Calculated properties

| Crystal | Space group | System | Method | Remark | Result |
|---|---|---|---|---|---|
| HCl adsorbed on a bare InP(110) slab | - | coverage 0.68 × 10¹⁴ cm⁻², molecular state | RPBE-D3//r2SCAN+rVV10 | the same calculation in r2SCAN+rVV10 missed its lab check; at best metastable, as a reacted form is lower in r2SCAN+rVV10 | adsorption energy (negative if bound) -0.23 eV |
| gaseous RuH(CO)⁺ | - | triplet, cation of: carbonylhydridoruthenium | ωB97M-V//ωB97X-D3(BJ) | the singlet is spin-contaminated, so the true gap is probably about twice this | ΔE_elec(singlet − triplet) 0.28 eV |
| interstitial carbon near the 4H-SiC(112̄0)/SiO₂ interface | - | in amorphous SiO₂, 4.7 Å from interface 1, coordinated by 2 O and 1 Si in charge state +2 and by 1 O and 2 Si in charge state -2 | r2SCAN | one site in one model; one charge is only metastable; not converged with the cell's size; the same calculation in HSE06 missed its lab check | defect level (-1/-2) above EV of 4H-SiC 3.11 eV |
| H absorbed interstitially just under the Al-terminated RuAl(100) surface | - | hydrogen overlayer of 9.8 atoms/nm² (7 per cell), most loosely bound atom at its most stable interstitial site within a depth of 2.15 Å, others left adsorbed | rev-vdW-DF2 | this method missed its lab check on pure metals | relative energy vs. surface H 0.80 eV |
| hexagonal wurtzite Al₀.₇₅Sc₀.₂₅N with compensating cation and N vacancies at sublattice site fractions of 4.17% and 4.17% respectively | - | cell and ions relaxed to zero stress, single Al₃₄Sc₁₂N₄₆ SQS cell | LDA | - | ε⊥^S (static, E ⊥ c) 9.59; static dielectric tensor component ε33 at fixed strain 15.45 |
| gas-phase reaction between RhCl(CO)₂ and SiH₃ yielding Rh(CO)₂ and SiH₃Cl by abstraction | - | - | ωB97M-V//ωB97X-D3(BJ) | this method missed its lab check on transition metals' reaction enthalpies | molar reaction enthalpy ΔrH at T = 298 K -109.8 kJ/mol; ΔGr at 1 bar and 100 °C -106.8 kJ/mol; ΔGr at 1 bar and 200 °C -105.8 kJ/mol; ΔGr at 1 bar and 300 °C -104.7 kJ/mol; ΔGr at 1 bar and 400 °C -103.7 kJ/mol |
| In-Ga-Zn oxide (amorphous, 2:1:1 metal atomic ratio) | - | In atom (neighbours O at 2.07, 2.09, 2.12, 2.15, 2.33 and 2.39 Å; nearest metal In at 3.33 Å; 2.85 Å from the defect) at interstitial H (charge +1; as a hydroxyl; nearest metals In at 2.6 Å, In at 2.8 Å, In at 2.8 Å, In at 3.0 Å and Ga at 3.1 Å) | HSE06 on r2SCAN geometries | such values missed their lab check, which had only other elements; a learned potential made the glass | ¹¹⁵In C_Q 306 MHz; electric field gradient asymmetry parameter 0.12 |
| isolated neutral Cu–Hf atom pair | - | lowest state identified, spin-unrestricted SCF | scalar-relativistic MP2 | less sure, as one determinant describes the pair poorly; unlike r2SCAN's | net unpaired electron count at an internuclear distance of 2 Å 3 |
| gas-phase dissociative ionization e⁻ + AlMe(NHtBu) → AlMe + NHtBu⁺ (rearranged) + 2 e⁻ | - | - | r2SCAN-D4//ωB97X-D3(BJ) | not checked against measurements | minimum energy thermochemically required for the reaction at 0 K 7.89 eV |
| hydroxylated α-cristobalite SiO₂(101) (single silanols, 4.9 OH/nm²) | - | band of the symmetric N-C stretch of CH3 bonded to N (mixed with the rock of CH3 bonded to N; one mode per cell) at the reacting site after the step O-H* + Mo(NtBu)2(NMe2)2 → O-Mo(NtBu)2(NMe2)* + HNMe2, simulation cell of 1.6 nm² | PBEsol | such values missed their lab check in r2SCAN+rVV10; the product may have lower forms | harmonic vibrational frequency 976 cm⁻¹ |
| gaseous SnCl3(NEt2) | - | name: trichloro(diethylamido)tin | PBE0-D3(BJ)//ωB97X-D3(BJ) | not checked against measurements | VIE 8.62 eV; electron affinity at the fixed neutral geometry 0.56 eV; adiabatic electron affinity 1.93 eV; vertical electron detachment energy of the anion 3.11 eV |
| rearranged form of hydroxylated hexagonal La2O3(0001), with OH, after adsorbing 1.7 HF per nm² | - | reaction HF(g) → HF(surface, split or whole), 1.20 nm² cell | rev-vdW-DF2//r2SCAN+rVV10 | not checked against measurements; a rebuilt layer, which a real surface needn't reach | mean reaction energy between zero coverage and this coverage -1.80 eV; average ΔE of reaction over the coverage range from 0.8 per nm² to the present coverage -1.72 eV |
| hafnia | No. 29 | F_{O}-V_{Hf} complex, ground-state structure at each charge state q | DD-r2SCAN | not checked against measurements | relaxation volume ΔV_rel of the -1 charge state, Fermi energy at the valence band edge 4.7 Å³; V_rel (q = -1, EF = CBM) 2.9 Å³; biaxial strain coefficient of the formation energy ((001) plane, tensile strain positive) in charge state -1, Fermi energy at the valence-band maximum 10 meV/%; strain derivative of the defect formation energy under uniaxial tension along [100], charge state -1, Fermi level at the VBM 70 meV/% |
| Al2 Y1 | No. 227 | Y_Al antisite paired with an Al interstitial, lowest-energy configuration found | RPBE + dilute-defect thermodynamics with r2SCAN vibrations | not checked against measurements | lg cd at thermal equilibrium, 400 °C, stoichiometric material, cd per lattice site -29.6; log10 ceq (per lattice site) at 400 °C, Al-rich by 0.2 at.% -34.9; log10 ceq (per lattice site) at 400 °C, Y-rich by 0.2 at.% -24.0 |
| uncovered Ir(111) surface | - | reaction H2O → OH* + H* (dissociative adsorption), surface supercell of 1.02 nm² | RPBE//r2SCAN+rVV10 | not checked against measurements | E_ads of the unreacted molecule (negative = bound) -0.03 eV; energy of the product relative to the separated reactants 0.46 eV; E_rxn at the most stable site found (product vs. separated reactants) 0.50 eV |
| In-Ga-Zn oxide (amorphous, 10:1:1 metal atomic ratio) | - | In atom (bonded to 5 O; 3.61 Å from the defect) at interstitial H (charge +1; as a hydroxyl; nearest metals In at 2.6 Å, In at 2.7 Å, In at 2.7 Å, Ga at 2.9 Å and In at 3.0 Å) | HSE06 on r2SCAN geometries | such values missed their lab check, which had only other elements; a learned potential made the glass | ¹¹⁵In C_Q 245 MHz |
| SrCu2Ge2 | I4/mmm | r2SCAN structure | PBEsol | - | ballistic conductance per unit area across the (001) plane 0.664 ×10¹⁵ S/m²; ballistic conductance per unit area across the (100) plane 0.532 ×10¹⁵ S/m²; ballistic conductance per unit area across the (110) plane 0.528 ×10¹⁵ S/m²; ballistic conductance per unit area across the (101) plane 0.557 ×10¹⁵ S/m²; ballistic conductance per unit area across the (111) plane 0.541 ×10¹⁵ S/m² |
| Si(OH)₃(CH₃) + H₃PO₄ → CH₄ + Si(OH)₃(OP(O)(OH)₂) in aqueous solution | - | 1 mol dm⁻³ in pure water, undissociated forms, no explicit solvent | LC-ωPBE-D3(BJ)/SMD//B3LYP-D4 | checked against only a few measurements | G(products) − G(reactants) at 25 °C -88.9 kJ/mol |
| gas-phase dissociative ionization e⁻ + Te(SMe)2 → Te(SMe) + SMe⁺ + 2 e⁻ | - | - | CCSD(T)//ωB97X-D3(BJ) | not checked against measurements | minimum energy thermochemically required for the reaction at 0 K 11.33 eV |
| a-InGaZnO₄ (low density, 5.53 g/cc) | - | O atom (bonded to 3 In and 1 Ga; 3.08 Å from the defect) at interstitial H (charge -1; as a hydroxyl; nearest metals Zn at 2.4 Å, Zn at 2.4 Å, Ga at 2.5 Å, In at 2.9 Å and Ga at 2.9 Å) | LAK on r2SCAN geometries | such values missed their lab check; a learned potential made the glass; metals trap two of the electrons, and in HSE06 such forms are almost never as stable as charge +1; includes a lasting rearrangement of the glass | electric quadrupole coupling constant C_Q of the O-17 nucleus -2.05 MHz |
| In-Ga-Zn oxide (amorphous, 1:3:6 metal atomic ratio) | - | Zn atom (neighbours O at 1.90, 1.94, 2.02 and 2.04 Å; nearest metal Ga at 2.88 Å; 4.12 Å from the defect) at interstitial H (charge 0; as H on metal; nearest metals Zn at 1.7 Å, In at 2.3 Å, Zn at 2.5 Å, Ga at 2.6 Å and Ga at 3.2 Å) | r2SCAN | a learned potential made the glass; the structure isn't a minimum in HSE06; the isotropic part lacks core polarization; this form is never the stable one in HSE06 | a_iso(⁶⁷Zn) 1.1 MHz; principal value of A(⁶⁷Zn) with the smallest magnitude 0.0 MHz; ⁶⁷Zn hyperfine principal value (intermediate in magnitude) -3.5 MHz; zinc-67 principal hyperfine parameter A of largest magnitude 6.7 MHz |
| sinoite (disilicon dinitride oxide) | - | Mn_{Si} defect | r2SCAN with HSE06 band edges | this method missed its lab check on levels | ZPL position for electron capture by a center of charge 0 3.94 eV; structural relaxation energy after a defect of charge 0 captures an electron 0.92 eV; avg. phonon energy (e⁻ capture at q = 0) 104 meV; lower bound on the HR factor for electron capture at charge 0 8.9; classical barrier for nonradiative electron capture in the 0 charge state 2.47 eV; full width at half maximum of the emission band at room temperature for electron capture at charge 0 0.74 eV |
| rutile TiO2 with 1 Ba for Ti and 1 O vacancy in 8 formula units | - | lowest arrangement found, stress-free, space group Cm, the ideal rutile cell's axes a ≤ b | LDA | not checked against measurements; the rutile cell is partly reconstructed | lattice parameter a 4.994 Å; b lattice parameter 4.994 Å; unit-cell dimension c 2.955 Å; volume per f.u. 35.98 Å³; largest absolute difference between a cell angle and 90° 12.3 degrees |
| Si(111) with a full top-site H termination (one H per top Si atom) after adsorbing 1.7 H per nm² | - | reaction H(g) → H(surface), cell area 1.15 nm² | RPBE//r2SCAN+rVV10 | r2SCAN+rVV10 missed its lab check on metals; a rebuilt layer, which a real surface needn't reach | mean reaction energy between zero coverage and this coverage -1.95 eV |
| gas-phase reaction ScCp2(NiPr2) → ScCp2 + NiPr2 | - | - | ωB97M(2)//PBE0-D3(BJ) | not checked against measurements | BDE_298 313.5 kJ/mol |
| hydrogen transfer from adsorbed BH₂OCH(CH₂N(CH₃)₂)(CH₃) to the Ni(111) surface leaving adsorbed BHOCH(CH₂N(CH₃)₂)(CH₃) | - | - | rev-vdW-DF2 | this method missed its lab check | barrier height from the adsorbed reactant to the transition state 0.01 eV; apparent activation barrier, referenced to the gas-phase reactant -1.71 eV |
| gas-phase dissociation HfCp(NH2)3 → HfCp(NH2)2 + NH2 | - | - | ωB97M-V//ωB97X-D3(BJ) | not checked against measurements | bond cleavage energy at 0 K 4.42 eV |
| anatase TiO2 with 1 Hf for Ti in 8 formula units | - | (001) film at +2% biaxial strain, space group P2, the ideal anatase cell's axes a ≤ b | PBEsol on r2SCAN+rVV10 geometries | this method missed its lab check | high-frequency dielectric constant along a 6.37; ion-clamped dielectric constant along b 6.37; ε∞ along c 5.98 |
| wurtzite GaN with Y on 8.33% of the cation sites | - | (0001) film at -2% biaxial strain, one quasi-random Ga44Y4N48 cell | r2SCAN+rVV10 | not checked against measurements | ε⊥^S (static, E ⊥ c) 9.68; static dielectric tensor component ε33 at fixed strain 11.12 |
| gas-phase dissociative electron attachment e⁻ + InMe3(PH3) → InMe3⁻ + PH3 | - | - | ωB97M-V//ωB97X-D3(BJ) | not checked against measurements | minimum energy thermochemically required for the reaction at 0 K 0.07 eV |
| gas-phase fragmentation of the BCl₂(OH)⁻ anion to Cl⁻ and neutral BCl(OH) | - | - | ωB97M-V//ωB97X-D3(BJ) | not checked against measurements; the ion is at best metastable | dissociation energy at 0 K 1.28 eV |
| reaction Mo(N(CH3)2)2* → Mo(CH3NCH2)(N(CH3)2)* + H* on Mo(111) | - | - | harmonic transition-state theory on optB88-vdW//rev-vdW-DF2 | the same calculation in rev-vdW-DF2 missed its lab check on barriers | log10 of the rate constant of the forward reaction in s⁻¹ at 200 °C 8.6; log10 of the rate constant of the forward reaction in s⁻¹ at 300 °C 9.3; log10 of the rate constant of the forward reaction in s⁻¹ at 400 °C 9.9; lg(k_rev/s⁻¹) at 300 °C, site-normalised, unit coverages 7.3 |